Calculated properties

RPBE gives TiAl3-type Ga3Ta(112) an adsorption energy of intact H2 (RPBE) of -0.57 eV.

B3LYP predicts that triclinic ordered Hg0.125Zn1.875GaO2N in P1 has a volume per atom of 12.3 A^3/atom.